Simulation summary

Q: What does r²SCAN give for Bi segregated at the Σ7 (321)[-111] symmetric tilt grain boundary in fcc Au (solute on the roomiest Au site, 0.95 nm² of boundary per solute atom) (remark: this method missed its lab check)?
A: The dopant or impurity segregation energy, bulk Au substitutional site as zero (negative if trapped) is -0.59 eV.